Computed values

a-Zr$_{30}$Hf$_{3.3}$O$_{66.7}$ | r2SCAN+rVV10 (remark: a learned potential made the glass; this method failed its lab check; its conductivities tend to be low) | κ$_{AF}$(600 K) 1.22 W/(m K)